Computed values

Ni2Si (Pnma), interstitial Ar, another low site, Ar takes a site of Si and pushes that atom out, Ar next to 10 Ni and 1 Si, host Si/Ni displaced off the lattice sites, 0.21 Å from the nearest ideal Si site | r2SCAN meta-GGA | d_min(Ar-Ni): 2.29 Å | d_min(Ar-Si): 2.90 Å | distance from Ar to the nearest Ni vacancy: 3.5 Å